Simulation summary

diamond-cubic Ge, P(Ge)-Sn(Ge), at the measured lattice, charge +1, atom: Sn with 1 P at 2.56 Å and 3 Ge at 2.59 to 2.60 Å, part of the defect
functional: PBEsol ΔSCF on r²SCAN geometries
remark: such values missed their lab check, which had only other elements; one k-point can split like atoms by about 0.3 eV
Sn 3d core-level shift with respect to Sn_Ge in the 0 charge state: 0.53 eV